Computed values

Formula  Method  Remark  Segregation energy relative to the same defect in bulk RuAl (negative = favourable) [eV]
migration of interstitial N along the Σ5 (210) symmetric tilt grain boundary about [001] in CsCl-structured RuAl  RPBE  not checked against measurements  -0.13